First-principles data

## Ca2MgNi4Sb3 (P-4m2)
BEEF-vdW results
density of states N(E) averaged over approximately EF ± 0.4 eV: 0.551 states/eV per atom

## WAl5 (P6_322), Ge substitutional on Al (site 1 of 3), sublattice concentration 1/40
HSE06 results
density of states N(E) averaged over approximately EF ± 0.4 eV: 0.164 states/eV per atom

## TiMoSiGe (Pmm2)
r2SCAN results
density of states N(E) averaged over approximately EF ± 0.4 eV: 0.569 states/eV per atom

## Mg5Pd6Sn (P2/m), Au substituting for Pd (next to 7 Mg, 6 Pd and 1 Sn), 1 in 12
optB86b-vdW results
density of states N(E) averaged over approximately EF ± 0.4 eV: 0.374 states/eV per atom